Au on Si's site in 3C-SiC (space group F-43m) was studied in HSE06 (remark: spin-orbit coupling matters here, and is left out; less sure for a partly filled d or f shell), where its (+/0) level relative to the valence band maximum equals 0.58 eV, its (+/0) level's depth below the conduction band minimum equals 1.65 eV, its (0/-) level relative to the valence band maximum equals 1.64 eV and its (0/-) level's depth below the conduction band minimum equals 0.59 eV.

Within HSE06, Zn on La's site in hexagonal La2O3 (space group P-3m1) (net spin 1 μB at charge -2 and 0 μB at charge -3) (remark: one charge is never the lowest (negative U)) is found to have a (2-/3-) level relative to the valence band maximum of 4.22 eV and a (2-/3-) level's depth below the conduction band minimum of 1.01 eV.

Hf adatom on free-standing monolayer 2H-MoS2 was studied in dielectric-dependent range-separated hybrid r²SCAN (remark: the same atoms are lower as another defect; such values missed their lab check), where its (2+/+) level relative to the valence band maximum equals 0.38 eV, its (2+/+) level's depth below the conduction band minimum equals 2.37 eV, its ε(+2/+1) − E_vac equals -6.28 eV, its (+/0) level relative to the valence band maximum equals 1.54 eV, its (+/0) level's depth below the conduction band minimum equals 1.21 eV and its ε(+1/0) − E_vac equals -5.11 eV.

Within r²SCAN+rVV10 with HSE06 band edges, interstitial Al in trigonal Te (space group P3121) (remark: an unsure finite-size correction; a charge may not be stable; a lower state may be missing; spin-orbit coupling matters here, and is left out; this method missed its lab check) is found to have a (3+/+) level relative to the valence band maximum of 0.25 eV and a (3+/+) level's depth below the conduction band minimum of 0.36 eV.

a vacancy of Sn in unsupported monolayer SnSe in the puckered phase was studied in r²SCAN+rVV10 (remark: such values missed their lab check), where its (0/2-) level relative to the valence band maximum equals 0.46 eV, its (0/2-) level's depth below the conduction band minimum equals 0.93 eV and its ε(0/-2) − E_vac equals -4.20 eV.

A Ru_Si center in Si2ON2 (disilicon dinitride oxide) (space group Cmc21) was studied in G0W0 from r²SCAN + r²SCAN relaxation energies (remark: less sure for a partly filled d or f shell; an unsure finite-size correction; a charge may not be stable; the host's gap may be too narrow; not converged with the cell's size; not checked against measurements), where its (2-/3-) level relative to the valence band maximum equals 5.66 eV.

Within HSE06, an Al_i center in wurtzite aluminum nitride (space group P63mc) (global-minimum configuration found for each charge state) (remark: not checked against measurements) is found to have a (3+/+) level relative to the valence band maximum of 3.66 eV, a pressure coefficient of the (+3/+1) transition level relative to the valence band maximum of 25 meV/GPa and a pressure derivative of the (+3/+1) level depth below the conduction-band minimum of 18 meV/GPa.

Within DD-RSH-CAM + a hydrogenic model with r²SCAN's band mass, a B_i center in Al1 As4 In3 (space group P-43m) (ordered alloy) (remark: a lower state may be missing; spin-orbit coupling matters here, and is left out; this method missed its lab check) is found to have a (+/0) level relative to the valence band maximum of 1.15 eV and a (+/0) level's depth below the conduction band minimum of 0.00 eV.

A Ga_As center in CuAu-type InGaAs2 (ordered alloy, lowest-energy configuration for each charge state) was studied in HSE06 (remark: not checked against measurements), where its (0/-) level relative to the valence band maximum equals 0.58 eV, its pressure coefficient of the (0/-1) transition level relative to the valence band maximum equals 14 meV/GPa and its pressure derivative of the (0/-1) level depth below the conduction-band minimum equals 90 meV/GPa.

Within HSE06, interstitial Mo in monoclinic HfO2 (space group P21/c) (net spin 1 μB at charge -3 and 0 μB at charge -4) (remark: one charge is never the lowest (negative U)) is found to have a (3-/4-) level relative to the valence band maximum of 5.59 eV and a (3-/4-) level's depth below the conduction band minimum of 0.13 eV.

Within HSE06 + a hydrogenic model with r²SCAN's band mass, P on Ga's site in β-Ga2O3 (space group C2/m) (on the 4i site with 4 O neighbours at a mean 1.85 Å) (remark: the host's gap may be too narrow) is found to have a (2+/+) level relative to the valence band maximum of 4.10 eV, a (2+/+) level's depth below the conduction band minimum of 0.12 eV, a (+/0) level relative to the valence band maximum of 4.19 eV and a (+/0) level's depth below the conduction band minimum of 0.03 eV.

a vacant tungsten site in free-standing monolayer WS2 (2H polytype) with both in-plane lattice constants expanded by 2% was studied in r²SCAN+rVV10 + SOC (remark: such values missed their lab check), where its (-/2-) level relative to the valence band maximum equals 1.81 eV, its (-/2-) level's depth below the conduction band minimum equals -0.38 eV and its ε(-1/-2) − E_vac equals -3.98 eV.

Within r²SCAN with HSE06 band edges + a polaron self-interaction correction, a Zn_Y center in cubic yttrium oxide (24d Wyckoff site with 6 oxygen neighbors, average site–O distance 2.28 Å) (remark: the host's gap may be too narrow; the carriers probably lie mostly on the host's atoms; this method missed its lab check) is found to have a (0/-) level relative to the valence band maximum of 1.43 eV and a (0/-) level's depth below the conduction band minimum of 4.23 eV.

platinum atom replacing selenium in a free-standing 2H-MoSe2 monolayer was studied in HSE06 (remark: such values missed their lab check), where its (0/-) level relative to the valence band maximum equals 1.84 eV, its (0/-) level's depth below the conduction band minimum equals 0.14 eV and its ε(0/-1) − E_vac equals -3.88 eV.

A Hg_Zr center in m-zirconia (spin state with total moment 0 μB for defect charge +2 and 1 μB for defect charge +1) was studied in HSE06 (remark: the host itself traps this carrier about as well), where its (2+/+) level relative to the valence band maximum equals 0.63 eV and its (2+/+) level's depth below the conduction band minimum equals 4.66 eV.

Within HSE06, interstitial Au in rutile TiO2 (space group P42/mnm) (remark: a lower state may be missing; spin-orbit coupling matters here, and is left out; less sure for a partly filled d or f shell; the host's gap is unsure; this method missed its lab check) is found to have a (3+/+) level relative to the valence band maximum of 2.01 eV and a (3+/+) level's depth below the conduction band minimum of 1.40 eV.

a pair of neighboring Te vacancies in the same atomic plane of a freestanding GaTe monolayer was studied in rev-vdW-DF2 (remark: such values missed their lab check), where its (+/0) level relative to the valence band maximum equals -0.02 eV, its (+/0) level's depth below the conduction band minimum equals 1.47 eV, its ε(+1/0) − E_vac equals -5.52 eV, its (0/-) level relative to the valence band maximum equals 1.01 eV, its (0/-) level's depth below the conduction band minimum equals 0.44 eV and its ε(0/-1) − E_vac equals -4.49 eV.

Within r²SCAN+rVV10 + SOC, an adatom of Ag on free-standing monolayer h-BN (remark: such values missed their lab check) is found to have a (+/0) level relative to the valence band maximum of 0.51 eV, an ε(+1/0) − E_vac of -5.53 eV, a (0/-) level relative to the valence band maximum of 4.16 eV and an ε(0/-1) − E_vac of -1.88 eV.

A Si_i center in C (carbon) (space group Fd-3m) was studied in HSE06 (remark: a lower state may be missing; not converged with the cell's size; the host's gap may be too narrow; this method missed its lab check), where its (+/0) level relative to the valence band maximum equals 1.29 eV, its (+/0) level's depth below the conduction band minimum equals 4.01 eV, its (0/-) level relative to the valence band maximum equals 2.93 eV and its (0/-) level's depth below the conduction band minimum equals 2.36 eV.

Within G0W0 from r²SCAN + r²SCAN relaxation energies, a B_Hf center in HfZrO4 (HZO) (space group P21) (ordered alloy) (remark: a charge may not be stable; the host's gap may be too narrow; the carriers probably lie mostly on the host's atoms; not converged with the cell's size; not checked against measurements) is found to have a (2+/+) level relative to the valence band maximum of 0.28 eV.

Within dielectric-dependent range-separated hybrid r²SCAN, Cl_Se in free-standing monolayer GaSe (remark: such values missed their lab check) is found to have a (+/0) level relative to the valence band maximum of 2.29 eV, a (+/0) level's depth below the conduction band minimum of 1.44 eV, an ε(+1/0) − E_vac of -4.50 eV, a (0/-) level relative to the valence band maximum of 2.63 eV, a (0/-) level's depth below the conduction band minimum of 1.11 eV and an ε(0/-1) − E_vac of -4.16 eV.

A Mo_Ge center in cristobalite-like germanium diselenide (space group I-42d) was studied in DD-RSH-CAM (remark: less sure for a partly filled d or f shell), where its (2-/3-) level relative to the valence band maximum equals 2.56 eV and its (2-/3-) level's depth below the conduction band minimum equals 0.31 eV.

Within PBEsol on r²SCAN geometries, interstitial Ru in amorphous AlN (energetically preferred site of each cell, arithmetic mean over cells) (remark: not checked against measurements; a learned potential made the glass) is found to have a (2+/+) level relative to the valence band maximum of 0.57 eV, a (+/0) level relative to the valence band maximum of 0.82 eV and a (0/-) level relative to the valence band maximum of 1.60 eV.

Within HSE06, interstitial O in beta-Si3N4 (space group P63/m) (net spin 1 μB at charge +1 and 0 μB at charge 0, in a metastable form at charge 0) is found to have a (+/0) level relative to the valence band maximum of 0.78 eV and a (+/0) level's depth below the conduction band minimum of 4.99 eV.

Within r²SCAN with HSE06 band edges + a hydrogenic model with r²SCAN's band mass, a Si_i center in rutile germanium dioxide (remark: a lower state may be missing; the host's gap may be too narrow; the carriers probably lie mostly on the host's atoms) is found to have a (2+/+) level relative to the valence band maximum of 3.67 eV and a (2+/+) level's depth below the conduction band minimum of 0.09 eV.

Within HSE06, a N_O center in α-quartz silica (global-minimum configuration found for each charge state) (remark: not checked against measurements) is found to have a (0/-) level relative to the valence band maximum of 3.73 eV.

Within DD-RSH-CAM, a F_i center in Ge4 S1 Se3 (space group P-1) (ordered alloy) (remark: a lower state may be missing; this method missed its lab check) is found to have a (+/-) level relative to the valence band maximum of 0.98 eV and a (+/-) level's depth below the conduction band minimum of 0.45 eV.

Within HSE06, an O_P center in As1 In4 P3 (space group P-43m) (ordered alloy) (remark: a charge may not be stable; this method missed its lab check) is found to have a (+/0) level relative to the valence band maximum of 1.01 eV, a (+/0) level's depth below the conduction band minimum of 0.14 eV, a (0/-) level relative to the valence band maximum of 1.05 eV and a (0/-) level's depth below the conduction band minimum of 0.09 eV.

A Rh_Al center in α-alumina (space group R-3c) (spin state with total moment 2 μB for defect charge -2 and 1 μB for defect charge -3) was studied in DD-r²SCAN (remark: one charge is never the lowest (negative U)), where its (2-/3-) level relative to the valence band maximum equals 9.36 eV and its (2-/3-) level's depth below the conduction band minimum equals 0.79 eV.

A C_i center in tetragonal lead titanate was studied in r²SCAN with HSE06 band edges (remark: a lower state may be missing; the host's gap is unsure), where its (-/2-) level relative to the valence band maximum equals 2.48 eV and its (-/2-) level's depth below the conduction band minimum equals 0.57 eV.

antimony atom replacing molybdenum in a free-standing 2H-MoTe2 monolayer was studied in r²SCAN+rVV10 (remark: such values missed their lab check), where its (0/-) level relative to the valence band maximum equals 0.71 eV, its (0/-) level's depth below the conduction band minimum equals 0.46 eV, its ε(0/-1) − E_vac equals -4.36 eV, its (-/2-) level relative to the valence band maximum equals 1.53 eV, its (-/2-) level's depth below the conduction band minimum equals -0.36 eV and its ε(-1/-2) − E_vac equals -3.55 eV.

Within HSE06, a Na_Ga center in ZnInGaO4 (indium gallium zinc oxide) (space group R3m) (remark: the host's gap may be too narrow) is found to have a (0/-) level relative to the valence band maximum of 0.47 eV, a (0/-) level's depth below the conduction band minimum of 2.59 eV, a (-/2-) level relative to the valence band maximum of 1.41 eV and a (-/2-) level's depth below the conduction band minimum of 1.64 eV.